Simulation summary

1. monoclinic AgRh3Ni3Pt2 (space group #8): HSE06 net magnetic moment μ 0.84 μB/atom
2. Fe11Ge5 (space group Pm-3m): PBEsol DOS within ~0.4 eV of E_F 0.940 states/eV per atom, spin polarization around the Fermi energy 15.09 %, largest on-site spin moment 2.627 Bohr magnetons
3. In3GaSe4 (space group Pm), sheet, 2 layers: r2SCAN+D3(BJ) mean nearest-neighbour (NN) spacing 2.571 Å, vertical height h between the lowest and highest atoms 13.66 Å, mean interlayer spacing ⟨d⟩ 8.351 Å
4. Ti2GaC (space group R-3m), (11-20) surface, 9.1 Å film: r2SCAN+SOC electron work function 3.32 eV
5. Ca6Au5Cu (space group C2/m), neutral Cu-on-Au antisite (site 3 of 3), 36-atom cell, from the pure elements: HSE06 (remark: doubtful: it includes the strain energy of another functional's geometry) defect formation energy 1.30 eV
6. tetragonal Ti2Ag (space group #139), iron-for-titanium substitution, 1 of 18 replaced: r2SCAN energy of substitution 0.83 eV
7. monoclinic ScSbS3 (space group #11), 2D form, 2L: rev-vdW-DF2 cleavage energy 0.28 J m⁻²
8. orthorhombic FeSb2 (space group #58), (010) facet, 12.9 Å slab: r2SCAN+rVV10 (remark: doubtful: it includes the strain energy of another functional's geometry) surface energy per unit area 0.99 J m⁻²
9. monoclinic Li2MgCd3Sc2Te8 (space group #5): PET-OMat-S (machine-learned potential) mean atomic volume 35.0 Å^3/atom
10. tetragonal Fe3Pt2Ni3 (space group #99): PBEsol DOS within ~0.4 eV of E_F 1.018 states/eV per atom, spin polarization around the Fermi energy -36.55 %, largest on-site spin moment 2.887 Bohr magnetons
11. tetragonal HfZr3VN5 (space group #107): MACE-MPA-0 (machine-learned potential) (remark: not the ground state) elastic modulus C44 94.07 GPa, Poisson's ratio (Hill) 0.296, longitudinal wave speed c_L in a polycrystal 7.056 km/s, polycrystalline transverse sound velocity 3.798 km/s, Debye temperature derived from elastic moduli 557.3 K
12. YNi4Sn6 (space group I-42m), (001) surface, 13.9 Å film: PBEsol surface energy per unit area 0.69 J m⁻²